Computed values

Q: What does r²SCAN give for trigonal Cd3ZnS3Te [P3m1] ((0001) in-plane biaxial strain of -3%)?
A: The lattice constant a is 4.052 Å, the lattice constant c is 14.16 Å, the ρ is 5.167 g cm⁻³, the average nearest-neighbour interatomic distance is 2.488 Å, the minimum distance from Zn to its nearest neighbors is 2.323 Å and the d_max from Zn to its first coordination shell is 2.436 Å.

Q: What does rVV10 give for tetragonal beryllium magnesium tin phosphide BeMgSn2P4 [I-42m] (lattice parameters set to BeMgSn2As4 values)?
A: The lowest Γ-point phonon frequency excluding acoustic modes (imaginary reported as negative) is 87.93 1/cm.